DFT results

crystal	space group	method	remark	result
monoclinic CrUF6	No. 12	r2SCAN+U	-	Cr 3d orbital occupancy per atom 4.2; Cr 3d-band center vs. VBM (occupied states) -2.06 eV; U 6d orbital occupancy per atom 1.1; U 6d-band center vs. VBM (occupied states) -6.97 eV; U 5f orbital occupancy per atom 2.7; U 5f-band center vs. VBM (occupied states) -2.12 eV
Ca3Au2Ge4	C2/m	r²SCAN	-	imaginary part of the dielectric constant due to interband transitions at 3 eV 11; imaginary part of the dielectric constant due to interband transitions at 5 eV 6.3
tetragonal MgCdGe2P4	No. 82	r²SCAN	-	distance between the nearest germanium and phosphorus atoms 2.33 Å; distance between the nearest magnesium and phosphorus atoms 2.53 Å; distance between the nearest cadmium and phosphorus atoms 2.57 Å
orthorhombic SrMgZn10	No. 47	r²SCAN	-	Sr 4d PDOS at E_F (states/eV/Sr atom) 0.80; Zn 3d PDOS at E_F (states/eV/Zn atom) 0.007
triclinic C38H38O4	No. 2	r2SCAN+rVV10	-	formation enthalpy -0.14 eV/atom
hexagonal YRh3SiB	No. 187	r²SCAN	-	formation enthalpy -0.87 eV/atom
CsKPdCl6	P312	r2SCAN+SOC	-	electronic band gap at the r2SCAN+SOC level 1.88 eV
tetragonal ScCo4Zn8	No. 139	r²SCAN	-	electric field gradient V_zz at Sc 3.10 ×10²¹ V/m²; EFG asymmetry (Sc) 0.00; Sc quadrupolar coupling magnitude 16.5 MHz; max. NQR freq. (Sc) 3.53 MHz; electric field gradient V_zz at Co 2.07 ×10²¹ V/m²; EFG asymmetry (Co) 0.20
hexagonal PuHSe	No. 187	r²SCAN	-	reflectivity (450 nm) 28 %; reflectivity (550 nm) 24 %; reflectivity (633 nm) 23 %; reflectivity (650 nm) 23 %
tetragonal Zr2RuGa8	No. 123	r²SCAN	-	mean net atomic charge of Zr from Bader analysis 1.33 e; mean net atomic charge of Ru from Bader analysis -0.97 e; mean net atomic charge of Ga from Bader analysis -0.21 e
Ca2ZnSbAs	P21/m	r2SCAN+rVV10	-	As 4s orbital occupancy per atom 1.8; As 4s-band center vs. VBM (occupied states) -10.51 eV; As 4p orbital occupancy per atom 4.9; As 4p-band center vs. VBM (occupied states) -2.07 eV
monoclinic MnCrSe4	No. 10	r2SCAN+rVV10	-	mean atomic volume 20.5 Å³/atom
BaSeS3	P21/m	r2SCAN+rVV10	-	electron effective mass m_n* (density of states) 0.50 m_0; 300 K effective density of conduction-band states N_C 8.8e+18 per cm³; energy offset of the second conduction band from the first 0.50 eV; hole effective mass 0.81 m_0; hole DOS mass m_dh 1.6 m_0; N_V (300 K) 5e+19 per cm³
trigonal Ba3Fe2GaO9	No. 164	r2SCAN+U	-	mean atomic volume 12.4 Å³/atom
tetragonal La2PdPt3Si4	No. 115	r²SCAN	metallic, and in good metals electrons carry most of the heat	ratio of bulk to shear moduli (K/G) 2.45; longitudinal wave velocity 4.83 km/s; shear sound velocity 2.48 km/s; v_m 2.78 km/s; Θ_D 314 K; glass limit of κ_lat 0.78 W/(m·K)
tetragonal Sc4FeCu	No. 123	r²SCAN	-	electric field gradient V_zz at Fe 1.60 ×10²¹ V/m²; EFG asymmetry (Fe) 0.00; electric field gradient V_zz at Cu -0.15 ×10²¹ V/m²; EFG asymmetry (Cu) 0.00; Cu quadrupolar coupling magnitude 0.812 MHz; max. NQR freq. (Cu) 0.406 MHz
GeTe3	Pmm2	r2SCAN+rVV10	-	formation enthalpy 0.06 eV/atom
Ni2Pt6Sn	C2/m	r²SCAN	-	absolute value of the spin moment μ_S at the Ni site (SOC included) 0.89 μ_B
monoclinic Li3USn2S6	No. 12	r²SCAN	-	absolute value of the spin moment μ_S at the U site (SOC included) 1.11 μ_B
Tb4N2Se3	C2/m	r²SCAN	-	elastic constant C11 130 GPa; elastic constant C12 59.3 GPa; elastic constant C13 42.4 GPa; elastic constant C22 158 GPa; elastic constant C23 39.6 GPa; elastic constant C33 126 GPa
hexagonal Hf2Zr6Fe	No. 189	r²SCAN	-	formation enthalpy 0.04 eV/atom
orthorhombic RuSeS	No. 31	r²SCAN	-	electric field gradient V_zz at S 13.3 ×10²¹ V/m²; EFG asymmetry (S) 0.22; S quadrupolar coupling magnitude 22.2 MHz; max. NQR freq. (S) 11.2 MHz
hexagonal Hf6Si2P	No. 189	r²SCAN	-	elastic constant C11 276 GPa; elastic constant C12 83.4 GPa; elastic constant C13 106 GPa; elastic constant C33 222 GPa; elastic constant C44 109 GPa
orthorhombic V6FeRh	No. 65	r²SCAN	-	mean atomic volume 12.9 Å³/atom
monoclinic RhBiSb	No. 14	r²SCAN	-	total solar absorptance of an opaque surface 45 %; daylight transmittance of a 10 nm film 14 %; width of the hyperbolic region 0.00 eV; mean imaginary part of the interband dielectric function from 800 to 2500 nm 27
triclinic Fe2P2O7	No. 2	r2SCAN+U	-	electron effective mass m_n* (density of states) 15 m_0; 300 K effective density of conduction-band states N_C 1.5e+21 per cm³; energy separation to the next conduction band of the same spin 0.00 eV; hole DOS mass m_dh 25 m_0; N_V (300 K) 3.1e+21 per cm³; separation of the two highest valence bands in the VBM spin channel 0.03 eV
tetragonal LaIrCuGe2	No. 119	r²SCAN	-	Cu 3d orbital occupancy per atom 9.7; occupied Cu 3d band center relative to the Fermi level -3.42 eV; Ge 4s orbital occupancy per atom 1.4; occupied Ge 4s band center relative to the Fermi level -9.29 eV; Ge 4p orbital occupancy per atom 2.9; occupied Ge 4p band center relative to the Fermi level -3.58 eV
orthorhombic Ca2FeB10	No. 55	r²SCAN	-	intraband plasma frequency 0.79 eV; r.m.s. Fermi speed 2.84 ×10⁵ m/s; product of electrical resistivity ρ and carrier mean free path λ 244 ×10⁻¹⁶ Ω m²; lowest Drude plasma frequency 0.61 eV; largest intraband plasma frequency 1.00 eV; figure of merit ρλ along the optimal transport axis 162 ×10⁻¹⁶ Ω m²
triclinic C3H11ClNOP	No. 2	r2SCAN+rVV10	-	elastic constant C11 32.7 GPa; elastic constant C12 11.9 GPa; elastic constant C13 14.5 GPa; elastic constant C22 27.0 GPa; elastic constant C23 9.3 GPa; elastic constant C33 20.2 GPa
ZrPtPb	F-43m	r²SCAN	-	formation enthalpy -0.89 eV/atom
Sc4Mg5Ni2	P2/m	r²SCAN	-	width of the hyperbolic region 0.00 eV; mean imaginary part of the interband dielectric function from 800 to 2500 nm 45
rhombohedral NaSr3OsO6	No. 167	r²SCAN	-	absolute value of the spin moment μ_S at the Os site (SOC included) 1.31 μ_B